Simulation summary

[r2SCAN meta-GGA] C on Si's site with added H near the interface of nitrided SiO2 on the polar faces of 4H-SiC, d = 0.7 Å into 4H-SiC, interface 1, 4H-SiC (0001) (Si face)/nitrided SiO2 (remark: one site in one model; one charge is only metastable; the passivant doesn't stay bonded at the defect; its depth differs with its charge; the same calculation in HSE06 missed its lab check): Fermi level above the 4H-SiC VBM at which charge states +2 and +1 have equal formation energy = -1.45 eV